Calculated properties

Compound, Case, Theory, Remark, Cation–anion polar displacement along the film normal in cation plane 7 [Å], Cation–anion polar displacement along the film normal in cation plane 8 [Å]
Mo(110)/wz-Al₀.₆₇Sc₀.₃₃N(0001)/Mo(110) heterostructure under short-circuit conditions, "8 cation planes thick, ordered alloy with zigzag chains of the rarer cation, bcc Mo strained to fit the film, abrupt single-domain model, polarized from bottom to top, with one N vacancy in the layer of cation plane 6 from the bottom, one per 83 Å², neutral cell, planes counted from the interface that the polarization points away from", r2SCAN+rVV10, not checked against measurements, 0.56, 0.59
Mo(110)/wz-ZnO(0001)/Mo(110) heterostructure under short-circuit conditions, "8 cation planes thick, bcc Mo strained to fit the film, single domain, planes counted from the interface that the polarization points away from", r2SCAN+rVV10, not checked against measurements; an interface reacted, 0.61, 0.12
a shorted capacitor of wurtzite Al0.67Sc0.33N (0001) between Pt(111) electrodes, "8 cation planes thick, ordered alloy with zigzag chains of the rarer cation, fcc Pt strained to fit the film, abrupt single-domain model, polarized from bottom to top, with one added N atom in the layer of cation plane 5 from the bottom, one per 55 Å², neutral cell, planes counted from the interface that the polarization points away from", r2SCAN+rVV10, not checked against measurements, 0.49, 0.54
(0001)-oriented wurtzite AlN between short-circuited (110)-oriented WSi₂ electrodes, "8 cation planes thick, tetragonal WSi2 strained to fit the film, abrupt single-domain model, polarized from bottom to top, with one N moved from the film's outermost layer into the electrode at the bottom interface, one per 75 Å², neutral cell, planes counted from the interface that the polarization points away from", r2SCAN+rVV10, not checked against measurements; an electrode reconstructed, 0.59, 0.63